Calculated properties

We ran DD-PBE0 on HSE06 geometries on O on C's site in 4H-SiC (space group P63mc) (4H polytype, charge +1, spin 1/2, on the hexagonal site of C, about Cs symmetry, nucleus: Si with 3 C at 1.85 Å, with the most spin) (remark: the isotropic part lacks core polarization) and found that its isotropic ²⁹Si hyperfine coupling a is -303 MHz and its axial ²⁹Si hyperfine coupling b (A∥ = a + 2b) is -59.5 MHz. We ran PBEsol on HSE06 geometries on Nb<sub>Si</sub> in elemental silicon (charge -1, spin 1, about Td symmetry, nucleus: Si with 3 Si at 2.34 Å and 1 Nb at 2.50 Å, 2.5 Å from the atom with the most spin, mean of 4 alike) (remark: the isotropic part lacks core polarization) and found that its isotropic ²⁹Si hyperfine coupling a is 21.3 MHz and its axial ²⁹Si hyperfine coupling b (A∥ = a + 2b) is 0.49 MHz.